Formula  Case  Method  Remark  Result
amorphous form of InGaZnO₄  O atom (bonded to 1 In and 3 Ga; to 3 Ga without the defect; 3.47 Å from the defect) at an O vacancy (charge +2; the missing O was bonded to 1 Ga and 2 Zn; nearest metals Zn at 2.6 Å, Zn at 2.8 Å, Zn at 2.9 Å, Ga at 2.9 Å and Ga at 3.5 Å)  r2SCAN  not checked against measurements; a learned potential made the glass; without the cell's charged background, about 0.2 eV higher per unit of positive charge; with the core hole its sign may differ  initial-state oxygen 1s core-electron binding energy minus its mean value in the film without defects 0.65 eV; O 1s binding energy shift in the initial-state approximation, relative to the same atom without the defect 0.20 eV
amorphous In-Ga-Zn oxide (In:Ga:Zn = 1:2:1)  O atom (neighbours Ga at 1.88 Å (which has 4 O), Zn at 1.92 Å (4 O), Zn at 1.95 Å (4 O)), defect-free, quenched sample 4  r2SCAN  not checked against measurements; a learned potential made the glass  initial-state oxygen 1s core-electron binding energy minus its mean value in the film without defects -0.25 eV
non-crystalline In–Ga–Zn oxide with [In]:[Ga]:[Zn] = 5:1:3  O atom (bonded to 2 In, 1 Ga and 1 Zn; 2.57 Å from the defect) at an O vacancy holding one H (charge -1; as H on metal; the missing O was bonded to 1 Ga and 2 Zn; nearest metals In at 1.6 Å, In at 1.8 Å, Zn at 1.9 Å, Zn at 3.5 Å and In at 3.6 Å)  r2SCAN  not checked against measurements; a learned potential made the glass; it may ionize in a larger cell; metals trap two of the electrons, and in HSE06 such forms are almost never as stable as charge +1; without the cell's charged background, about 0.2 eV higher per unit of positive charge; with the core hole its sign may differ  initial-state oxygen 1s core-electron binding energy minus its mean value in the film without defects 0.44 eV; O 1s binding energy shift in the initial-state approximation, relative to the same atom without the defect 0.07 eV
amorphous Ga-Zn-O with Ga:Zn = 1:5  interstitial H (charge +1)  r2SCAN  not checked against measurements; a learned potential made the glass; without the cell's charged background, about 0.2 eV higher per unit of positive charge; with the core hole its sign may differ; some sites include a lasting rearrangement of the glass  initial-state ΔEB(O 1s) (mean for non-hydroxyl O within 4 Å of the defect, referenced to the same atoms in the defect-free cell, averaged over 8 sites) 0.07 eV; initial-state O 1s binding energy shift (averaged over non-hydroxyl O within 4 Å of the defect, relative to the same atoms in the defect-free structure, minimum of 8 sites) -0.10 eV; initial-state O 1s binding energy shift (averaged over non-hydroxyl O within 4 Å of the defect, relative to the same atoms in the defect-free structure, maximum of 8 sites) 0.17 eV
amorphous In-Ga-Zn oxide (In:Ga:Zn = 2:1:1)  O atom (bonded to 3 In and 1 Ga; 3.43 Å from the defect) at interstitial H (charge +1; as a hydroxyl; nearest metals In at 2.5 Å, Ga at 2.7 Å, In at 2.7 Å, In at 2.8 Å and In at 3.1 Å)  r2SCAN  not checked against measurements; a learned potential made the glass; without the cell's charged background, about 0.2 eV higher per unit of positive charge; with the core hole its sign may differ  initial-state oxygen 1s core-electron binding energy minus its mean value in the film without defects 0.00 eV; O 1s binding energy shift in the initial-state approximation, relative to the same atom without the defect 0.04 eV
amorphous In-Ga-O with In:Ga = 1:1  O atom (bonded to 1 In and 2 Ga; 3.88 Å from the defect) at interstitial H (charge +1; as a hydroxyl; nearest metals Ga at 2.4 Å, In at 2.7 Å, Ga at 3.0 Å, Ga at 3.0 Å and In at 3.1 Å)  r2SCAN  not checked against measurements; a learned potential made the glass; without the cell's charged background, about 0.2 eV higher per unit of positive charge; with the core hole its sign may differ  initial-state oxygen 1s core-electron binding energy minus its mean value in the film without defects 0.21 eV; O 1s binding energy shift in the initial-state approximation, relative to the same atom without the defect 0.41 eV
amorphous In-Zn-O with In:Zn = 5:1  O atom (bonded to 3 In; 2.99 Å from the defect) at interstitial H (charge -1; as a hydroxyl; nearest metals In at 2.5 Å, In at 2.6 Å, In at 2.6 Å, In at 2.7 Å and In at 3.0 Å)  r2SCAN  not checked against measurements; a learned potential made the glass; it may ionize in a larger cell; metals trap two of the electrons, and in HSE06 such forms are almost never as stable as charge +1; includes a lasting rearrangement of the glass; without the cell's charged background, about 0.2 eV higher per unit of positive charge; with the core hole its sign may differ  initial-state oxygen 1s core-electron binding energy minus its mean value in the film without defects 0.01 eV; O 1s binding energy shift in the initial-state approximation, relative to the same atom without the defect -0.02 eV
amorphous In-Ga-Zn oxide (In:Ga:Zn = 3:2:1)  O atom (bonded to 2 Ga and 1 Zn; 3.10 Å from the defect) at an O vacancy (charge +2; the missing O was bonded to 3 In and 1 Ga; nearest metals Ga at 2.1 Å, In at 2.3 Å, In at 2.4 Å, In at 2.8 Å and Zn at 2.9 Å)  r2SCAN  not checked against measurements; a learned potential made the glass; includes a lasting rearrangement of the glass; without the cell's charged background, about 0.2 eV higher per unit of positive charge; with the core hole its sign may differ  initial-state oxygen 1s core-electron binding energy minus its mean value in the film without defects -0.30 eV; O 1s binding energy shift in the initial-state approximation, relative to the same atom without the defect 0.08 eV